Computed values

C13H10CuN2O6 (space group P-1)
functional: r2SCAN+rVV10
per-atom electron population of the occupied C(2p) states: 2.5
normalized first moment of the occupied C 2p projected density of states about the VBM: -5.56 eV
per-atom electron population of the occupied O(2p) states: 4.7
normalized first moment of the occupied O 2p projected density of states about the VBM: -3.98 eV

Be1 La3 S7 Sc1 (space group P63)
functional: DFT (r2SCAN)
per-atom electron population of the occupied La(5d) states: 1.7
per-atom electron population of the occupied La(4f) states: 0.2
normalized first moment of the occupied La 4f projected density of states about the VBM: -1.32 eV
per-atom electron population of the occupied Sc(3d) states: 1.7
per-atom electron population of the occupied S(3p) states: 4.7
normalized first moment of the occupied S 3p projected density of states about the VBM: -1.96 eV

LiNpSn2Cl8 (space group P-1)
functional: r2SCAN+U
per-atom electron population of the occupied Np(6d) states: 1.6
per-atom electron population of the occupied Np(5f) states: 4.2
normalized first moment of the occupied Np 5f projected density of states about the VBM: -0.35 eV
per-atom electron population of the occupied Sn(5s) states: 1.9
normalized first moment of the occupied Sn 5s projected density of states about the VBM: -5.02 eV
per-atom electron population of the occupied Sn(5p) states: 1.3

SrSi(PO4)2 (space group C2/m)
functional: DFT (r2SCAN)
per-atom electron population of the occupied Si(3p) states: 1.0
normalized first moment of the occupied Si 3p projected density of states about the VBM: -7.27 eV
per-atom electron population of the occupied P(3p) states: 1.1
normalized first moment of the occupied P 3p projected density of states about the VBM: -5.52 eV
per-atom electron population of the occupied O(2p) states: 5.1
normalized first moment of the occupied O 2p projected density of states about the VBM: -3.08 eV

Fr2NaMoI6 (space group Fm-3m)
functional: r2SCAN+U+rVV10
per-atom electron population of the occupied Mo(4d) states: 4.8
normalized first moment of the occupied Mo 4d projected density of states about the VBM: -2.71 eV
per-atom electron population of the occupied I(5p) states: 5.5
normalized first moment of the occupied I 5p projected density of states about the VBM: -1.38 eV

MgGa3Al (space group Cmce)
functional: DFT (r2SCAN)
per-atom electron population of the occupied Ga(4s) states: 1.2
normalized first moment of the occupied Ga 4s projected density of states about EF: -5.87 eV
per-atom electron population of the occupied Ga(4p) states: 2.2
normalized first moment of the occupied Ga 4p projected density of states about EF: -3.70 eV
per-atom electron population of the occupied Al(3p) states: 2.1
normalized first moment of the occupied Al 3p projected density of states about EF: -4.16 eV

Br6 Cr1 Ti1 (space group C2/c)
functional: r2SCAN+U+rVV10
per-atom electron population of the occupied Cr(3d) states: 4.5
normalized first moment of the occupied Cr 3d projected density of states about the VBM: -2.99 eV
per-atom electron population of the occupied Ti(3d) states: 2.5
normalized first moment of the occupied Ti 3d projected density of states about the VBM: -2.15 eV
per-atom electron population of the occupied Br(4p) states: 5.4
normalized first moment of the occupied Br 4p projected density of states about the VBM: -2.72 eV

C16H18 (space group P21/c)
functional: r2SCAN+rVV10
per-atom electron population of the occupied C(2p) states: 3.2
normalized first moment of the occupied C 2p projected density of states about the VBM: -4.44 eV
per-atom electron population of the occupied H(1s) states: 0.7
normalized first moment of the occupied H 1s projected density of states about the VBM: -4.78 eV

BaAgSbSe3 (space group C2/c)
functional: r2SCAN+rVV10
per-atom electron population of the occupied Sb(5p) states: 2.7
per-atom electron population of the occupied Se(4p) states: 4.9
normalized first moment of the occupied Se 4p projected density of states about the VBM: -2.48 eV

C16H26B2N2O8 (space group P1)
functional: r2SCAN+rVV10
per-atom electron population of the occupied O(2p) states: 4.8
normalized first moment of the occupied O 2p projected density of states about the VBM: -2.98 eV
per-atom electron population of the occupied N(2p) states: 3.6
normalized first moment of the occupied N 2p projected density of states about the VBM: -6.85 eV

As2 Cr3 Fe3 Ge1 (space group P-62m)
functional: DFT (r2SCAN)
per-atom electron population of the occupied Cr(3d) states: 5.0
normalized first moment of the occupied Cr 3d projected density of states about EF: -2.03 eV
per-atom electron population of the occupied Fe(3d) states: 6.8
normalized first moment of the occupied Fe 3d projected density of states about EF: -2.48 eV
per-atom electron population of the occupied Ge(4s) states: 1.4
normalized first moment of the occupied Ge 4s projected density of states about EF: -9.92 eV

Ag1 Ba1 S3 Sc1 (space group P21/m)
functional: DFT (r2SCAN)
per-atom electron population of the occupied Ag(4d) states: 9.8
normalized first moment of the occupied Ag 4d projected density of states about the VBM: -4.03 eV
per-atom electron population of the occupied Ba(5p) states: 6.0
normalized first moment of the occupied Ba 5p projected density of states about the VBM: -12.87 eV
per-atom electron population of the occupied Sc(3d) states: 1.6
per-atom electron population of the occupied S(3p) states: 5.0

Ag1 Pd2 Sb2 (space group C2/m)
functional: DFT (r2SCAN)
per-atom electron population of the occupied Sb(5p) states: 3.3
normalized first moment of the occupied Sb 5p projected density of states about EF: -3.78 eV

O2 Tb1 Te1 Y1 (space group P21/m)
functional: DFT (r2SCAN)
per-atom electron population of the occupied Tb(5d) states: 1.4
normalized first moment of the occupied Tb 5d projected density of states about the VBM: -4.02 eV
per-atom electron population of the occupied Y(4d) states: 1.4
normalized first moment of the occupied Y 4d projected density of states about the VBM: -3.92 eV
per-atom electron population of the occupied O(2p) states: 4.9
normalized first moment of the occupied O 2p projected density of states about the VBM: -4.06 eV

ScCoPdZn (space group F-43m)
functional: DFT (r2SCAN)
per-atom electron population of the occupied Zn(3d) states: 10
normalized first moment of the occupied Zn 3d projected density of states about EF: -7.01 eV

Ba2MgAg3Sb4 (space group P-4m2)
functional: r2SCAN+rVV10
per-atom electron population of the occupied Ba(5p) states: 6.0
normalized first moment of the occupied Ba 5p projected density of states about EF: -14.17 eV
per-atom electron population of the occupied Ag(4d) states: 9.8
normalized first moment of the occupied Ag 4d projected density of states about EF: -5.19 eV
per-atom electron population of the occupied Sb(5s) states: 1.8
normalized first moment of the occupied Sb 5s projected density of states about EF: -9.52 eV

Ba1 Hf1 O1 S2 (space group P4/mmm)
functional: DFT (r2SCAN)
per-atom electron population of the occupied S(3p) states: 5.0
normalized first moment of the occupied S 3p projected density of states about the VBM: -1.72 eV

Ba1 La1 Li1 Te3 (space group Cmcm)
functional: r2SCAN+rVV10
per-atom electron population of the occupied Ba(5p) states: 6.0
normalized first moment of the occupied Ba 5p projected density of states about the VBM: -12.97 eV
per-atom electron population of the occupied La(5d) states: 1.9
per-atom electron population of the occupied La(4f) states: 0.2
normalized first moment of the occupied La 4f projected density of states about the VBM: -0.84 eV
per-atom electron population of the occupied Te(5s) states: 1.8

Rh2 Sn1 Zr2 (space group P4/mbm)
functional: DFT (r2SCAN)
per-atom electron population of the occupied Zr(4d) states: 2.9
normalized first moment of the occupied Zr 4d projected density of states about EF: -2.63 eV
per-atom electron population of the occupied Rh(4d) states: 8.4
normalized first moment of the occupied Rh 4d projected density of states about EF: -2.82 eV
per-atom electron population of the occupied Sn(5s) states: 1.4
normalized first moment of the occupied Sn 5s projected density of states about EF: -7.94 eV

Co2 N1 Ni1 Zn1 (space group P4/mmm)
functional: DFT (r2SCAN)
per-atom electron population of the occupied Co(3d) states: 7.8
normalized first moment of the occupied Co 3d projected density of states about EF: -2.51 eV
per-atom electron population of the occupied Ni(3d) states: 8.8
normalized first moment of the occupied Ni 3d projected density of states about EF: -2.41 eV
per-atom electron population of the occupied Zn(3d) states: 10
normalized first moment of the occupied Zn 3d projected density of states about EF: -7.55 eV

Zr4Ta3 (space group P6/mmm)
functional: DFT (r2SCAN)
per-atom electron population of the occupied Zr(4d) states: 3.0
normalized first moment of the occupied Zr 4d projected density of states about EF: -1.16 eV
per-atom electron population of the occupied Ta(5d) states: 4.1
normalized first moment of the occupied Ta 5d projected density of states about EF: -1.44 eV

Hf4ZnC2Sb (space group P-6m2)
functional: DFT (r2SCAN)
per-atom electron population of the occupied Hf(5d) states: 3.1
per-atom electron population of the occupied Zn(3d) states: 9.9
normalized first moment of the occupied Zn 3d projected density of states about EF: -6.86 eV
per-atom electron population of the occupied C(2p) states: 3.3
normalized first moment of the occupied C 2p projected density of states about EF: -3.69 eV
per-atom electron population of the occupied Sb(5s) states: 1.5

Cl6 Cs2 Hg1 In2 (space group P-1)
functional: r2SCAN+rVV10
per-atom electron population of the occupied In(5p) states: 1.5
per-atom electron population of the occupied Cl(3p) states: 5.5
normalized first moment of the occupied Cl 3p projected density of states about the VBM: -2.24 eV

Au1 Ba2 Sb3 (space group Fmmm)
functional: r2SCAN+rVV10
per-atom electron population of the occupied Ba(5p) states: 6.0
normalized first moment of the occupied Ba 5p projected density of states about EF: -13.92 eV
per-atom electron population of the occupied Au(5d) states: 9.7
normalized first moment of the occupied Au 5d projected density of states about EF: -4.84 eV
per-atom electron population of the occupied Sb(5s) states: 1.8
normalized first moment of the occupied Sb 5s projected density of states about EF: -9.30 eV

C7H12Cl3NO4S (space group P-1)
functional: r2SCAN+rVV10
per-atom electron population of the occupied N(2p) states: 3.9
normalized first moment of the occupied N 2p projected density of states about the VBM: -8.22 eV
per-atom electron population of the occupied S(3p) states: 4.0
normalized first moment of the occupied S 3p projected density of states about the VBM: -2.08 eV
per-atom electron population of the occupied Cl(3p) states: 5.0
normalized first moment of the occupied Cl 3p projected density of states about the VBM: -3.81 eV

C2H2N8O3Pb (space group C2/c)
functional: r2SCAN+rVV10
per-atom electron population of the occupied Pb(6s) states: 2.0
normalized first moment of the occupied Pb 6s projected density of states about the VBM: -5.30 eV
per-atom electron population of the occupied Pb(6p) states: 0.9
normalized first moment of the occupied Pb 6p projected density of states about the VBM: -3.82 eV
per-atom electron population of the occupied C(2p) states: 2.1
normalized first moment of the occupied C 2p projected density of states about the VBM: -5.61 eV

Mn3B4 (space group Immm)
functional: DFT (r2SCAN)
per-atom electron population of the occupied Mn(3d) states: 5.7
normalized first moment of the occupied Mn 3d projected density of states about EF: -2.80 eV
per-atom electron population of the occupied B(2p) states: 2.7
normalized first moment of the occupied B 2p projected density of states about EF: -5.65 eV

Au1 Ca2 P1 (space group R-3m)
functional: r2SCAN+rVV10
per-atom electron population of the occupied Au(5d) states: 9.9
normalized first moment of the occupied Au 5d projected density of states about the VBM: -3.60 eV
per-atom electron population of the occupied P(3p) states: 4.9
normalized first moment of the occupied P 3p projected density of states about the VBM: -0.72 eV

Ba4 Bi1 N1 Sb1 (space group I4mm)
functional: r2SCAN+rVV10
per-atom electron population of the occupied Sb(5s) states: 1.8
normalized first moment of the occupied Sb 5s projected density of states about EF: -7.58 eV
per-atom electron population of the occupied Sb(5p) states: 4.8
normalized first moment of the occupied Sb 5p projected density of states about EF: -0.72 eV
per-atom electron population of the occupied N(2p) states: 4.5
normalized first moment of the occupied N 2p projected density of states about EF: -1.50 eV

Cr3 In1 Pd12 (space group P4/mmm)
functional: DFT (r2SCAN)
per-atom electron population of the occupied In(5p) states: 1.9
normalized first moment of the occupied In 5p projected density of states about EF: -3.77 eV

Cl6 Na1 Rb2 Sb1 (space group Fm-3m)
functional: r2SCAN+rVV10
per-atom electron population of the occupied Rb(4p) states: 6.0
normalized first moment of the occupied Rb 4p projected density of states about the VBM: -10.07 eV
per-atom electron population of the occupied Sb(5s) states: 2.0
normalized first moment of the occupied Sb 5s projected density of states about the VBM: -6.97 eV
per-atom electron population of the occupied Sb(5p) states: 1.9
per-atom electron population of the occupied Cl(3p) states: 5.6

Ac2FeSbO7 (space group Imma)
functional: r2SCAN+U
per-atom electron population of the occupied Fe(3d) states: 5.6
normalized first moment of the occupied Fe 3d projected density of states about the VBM: -5.68 eV
per-atom electron population of the occupied Ac(6d) states: 1.0
normalized first moment of the occupied Ac 6d projected density of states about the VBM: -2.78 eV
per-atom electron population of the occupied Ac(5f) states: 0.4
normalized first moment of the occupied Ac 5f projected density of states about the VBM: -2.32 eV